DFT results

[r²SCAN on r²SCAN+rVV10 geometries] hydroxylated α-cristobalite SiO2(101) (single silanols, 4.9 OH/nm²), surface O atom (bonded to H and Si, and to Hf of the adsorbate; level with the adsorbate-free surface's top heavy atom) beside the adsorbed product of the step O-HfBr3* + H2O → O-HfBr2(OH)* + HBr (earlier: HfBr4 binds at O-H and loses Br as HBr), 0.61 nm⁻² coverage (remark: the product may have lower forms): ground-state QTAIM charge of O = -1.45 e, Bader charge on O in the core-hole state, including the charge of the hole = -0.87 e
[r²SCAN] monoclinic hafnium(IV) oxide, interstitial H, charge state +1: net Bader charge of one oxygen atom located 1.0 Å from the centre of the defect = -1.34 e, net Bader charge of one oxygen atom located 1.9 Å from the centre of the defect = -1.31 e, net Bader charge of one oxygen atom located 2.3 Å from the centre of the defect = -1.36 e, net Bader charge of one hafnium atom located 2.3 Å from the centre of the defect = 2.64 e, net Bader charge of one oxygen atom located 2.5 Å from the centre of the defect = -1.36 e, net Bader charge of one hafnium atom located 2.6 Å from the centre of the defect = 2.65 e
[r²SCAN] monoclinic zirconium(IV) oxide (P21/c, no. 14), substitutional Ta impurity at the Zr site, charge +1, atom: O with 1 Ta at 1.94 Å and 2 Zr at 2.15 to 2.23 Å, 1.9 Å from the defect: O Bader charge q (ground state) = -1.25 e, Δq_Bader(O) relative to the pristine bulk = 0.05 e
[r²SCAN on r²SCAN+rVV10 geometries] Ru(0001)-(2×2) with 0.25 ML of O in hcp sites, surface O atom (bonded to 3 Ru, and to Hf of the adsorbate; 0.5 Å above the adsorbate-free surface's top heavy atom) beside the adsorbed product of the step HfCl4 → HfCl3* + Cl*, 0.99 nm⁻² coverage (remark: the product may have lower forms): ground-state QTAIM charge of O = -1.07 e, Bader charge on O in the core-hole state, including the charge of the hole = -0.73 e
[r²SCAN] rutile tin(IV) oxide, substitutional Hg impurity at the Sn site, charge state -2: q_Bader(O) averaged over 2 atoms 2.2 Å from the defect center = -1.22 e, q_Bader(O) averaged over 4 atoms 2.3 Å from the defect center = -1.26 e, q_Bader(Sn) averaged over 2 atoms 3.2 Å from the defect center = 2.58 e, q_Bader(O) averaged over 4 atoms 3.6 Å from the defect center = -1.29 e, q_Bader(Sn) averaged over 3 atoms 3.7 Å from the defect center = 2.57 e
[r²SCAN] alpha-Al2O3 (R-3c), F on O's site, charge -1, atom: O with 3 Al at 1.81 to 1.85 Å and 1 F at 2.23 Å, 2.2 Å from the defect: O Bader charge q (ground state) = -1.65 e, Δq_Bader(O) relative to the pristine bulk = 0.02 e
[r²SCAN] bixbyite diindium trioxide, Ga-N pair (Ga(In)–N(O)), net charge -1, on the indium lattice site with 6 In–O bonds of 2.18 Å: net Bader charge of one oxygen atom located 2.2 Å from the centre of the defect = -1.29 e, net Bader charge of one oxygen atom located 2.3 Å from the centre of the defect = -1.30 e, q_Bader(O) averaged over 2 atoms 2.5 Å from the defect center = -1.29 e, q_Bader(In) averaged over 2 atoms 2.6 Å from the defect center = 1.86 e, net Bader charge of one indium atom located 2.8 Å from the centre of the defect = 1.85 e, net Bader charge of one oxygen atom located 3.1 Å from the centre of the defect = -1.29 e
[r²SCAN] indium gallium zinc oxide (InGaZnO4) (P2/m, no. 10), Sn-O pair (Sn(In)–O(i)), row-ordered Ga/Zn, charge state +1, at the In site coordinated by 6 O (2.15–2.21 Å) and the O site coordinated by 1 Ga (1.94 Å) and 3 In (2.21–2.23 Å): net Bader charge of one oxygen atom located 4.1 Å from the centre of the defect = -1.28 e